Simulation summary

| compound | symmetry | system | method | ΔE_f [eV/atom] | experiment |
|---|---|---|---|---|---|
| CoAl3O6 | R3 | - | r²SCAN+U | -2.83 | - |
| Li5AlSi2O8 | P21 | - | DFT (r2SCAN) | -2.78 | - |
| Er2MgCu2 | P4/mbm | - | DFT (r2SCAN) | -0.26 | - |
| Tl24PbHg7Br40 | I-4m2 | - | HSEsol | -0.78 | - |
| Hf3MoC4 | R-3m | - | DFT (r2SCAN) | -0.80 | - |
| barium disilicate | Cmce | - | hybrid DFT (HSE06) | -2.87 | BaSi2O5 (Pnma): formation enthalpy -609 kcal/mol (298 K) |
| MnFeB2 | Amm2 | - | DFT (r2SCAN) | -0.39 | - |
| NiCu2 | P-3m1 | - | DFT (r2SCAN) | 0.02 | - |
| SrNiP | P-6m2 | - | DFT (r2SCAN) | -0.95 | - |
| Ag18Bi5GaSe18 | P3 | no spin | r²SCAN+rVV10 | -0.20 | - |
| calcite-type gallium borate | R-3c | no spin | hybrid DFT (HSE06) | -2.23 | - |
| Ni16Sn15PO48 | R3 | - | r²SCAN+U | -1.60 | - |
| SrSn3Se4 | R3m | - | r²SCAN+rVV10 | -0.93 | - |
| Gd3N2Se | P-3m1 | - | DFT (r2SCAN) | -1.84 | - |
| Tl7AlSb8 | F-43m | - | r²SCAN+rVV10 | 0.10 | - |
| ScSn7O16 | Immm | - | r²SCANh | -1.96 | - |
| ordered Mg0.8Hg0.2S | I-4 | - | hybrid DFT (HSE06) | -1.30 | - |
| Cu2ZnIn2S5 | C2221 | - | DFT (r2SCAN) | -0.71 | - |
| Ge12Si52C | Cmm2 | no spin | DFT (r2SCAN) | 0.06 | - |
| Ca2TeS | I-42d | - | r²SCAN+rVV10 | -1.91 | - |
| ErNiGeSi2 | Cmmm | - | DFT (r2SCAN) | -0.68 | - |
| V2GaC | P63/mmc | - | DFT (r2SCAN) | -0.59 | - |
| Mg2GeO4 | Fd-3m | - | r²SCAN+U | -2.65 | - |
| SrLaTa2O3N3 | Pc | - | DFT (r2SCAN) | -2.46 | - |
| LuZrN2 | R-3m | - | DFT (r2SCAN) | -2.02 | - |
| LaIn5 | Immm | - | DFT (r2SCAN) | -0.39 | - |
| Ta2FeAl3 | P63/mmc | - | DFT (r2SCAN) | -0.37 | - |
| Mo8Zn55S | Fm-3m | no spin | DFT (r2SCAN) | 0.00 | - |
| NaGaSi2O6 | C2/c | - | r²SCAN+rVV10 | -2.74 | - |
| SrCu2GeSe4 | Ama2 | - | hybrid DFT (HSE06) | -0.84 | - |
| Al7Ta16SbO48 | Fmmm | no spin | DFT (r2SCAN) | -2.97 | - |
| Mg2HgCdSe4 | I-42m | - | r²SCAN+rVV10 | -0.96 | - |